Pd₄AuAgSn₄ (Pm)
functional: LDA
lattice constant a: 5.544 Å
lattice constant b: 4.422 Å
lattice constant c: 7.573 Å
density: 10.78 g/cm³
mean distance to the nearest neighbour: 2.659 Å
β of the conventional cell: 90.44 °

HfWO₅ (Pmn2₁), biaxial ε∥ = +2%, (010) plane
functional: PBE
lattice constant a: 3.938 Å
lattice constant b: 3.906 Å
lattice constant c: 13.61 Å
density: 7.015 g/cm³
mean distance to the nearest neighbour: 1.915 Å
shortest distance from Hf to its first shell of neighbours: 1.977 Å